First-principles data

Within r²SCAN+rVV10 shifted to the HSE06 gap, KTmSe2 in R-3m (remark: 4f levels left out) is found to have an optical absorption edge at 1 μm⁻¹ (direct transitions only) of 3.75 eV, a calculated absorption onset energy minus bandgap of 0.99 eV, an optical absorption edge at 10 μm⁻¹ (direct transitions only) of 3.81 eV, a direct optical absorption coefficient α at λ = 589 nm of 0.00 per μm and a η_max of an ideal 0.5 μm thick solar cell (direct transitions only) of 0.3 %.